Q: What does r2SCAN+rVV10 give for Rb2AgIrBr6 [P-3m1]?
A: The density ρ is 5.07 g/cm^3, the ΔE vs. competing phases is 14 meV atom⁻¹ and the cohesion energy is 3.17 eV/atom.

Task: estimate the DFT-PBE result for BaCa2Te3 [Cmcm].
Answer: density ρ 4.45 g/cm^3, ΔE vs. competing phases 175 meV atom⁻¹ and cohesion energy 3.69 eV/atom